Simulation summary

Calculations on the (100) surface of CsLiBr2 in P4/nmm (15.7 Å film) with PBE+D3 yield an E_vac − E_CBM of 1.8 eV. Calculations on rhombohedral ordered PbS0.5Se0.5 (11-20) in R-3m (d_slab = 4.2 Å) with DFT (PBEsol) yield an E_vac − E_CBM of 3.2 eV. Calculations on hexagonal indium nitride (10-10) (d_slab = 9.2 Å) with DFT (PBE) yield an E_vac − E_CBM of 4.8 eV. In experiments on InN (P63mc), the electron affinity is 5.8 eV (approximate). Calculations on orthorhombic AgTlSe (010) in Pnma (d_slab = 4.7 Å) with HSE06@PBE yield an E_vac − E_CBM of 2.8 eV.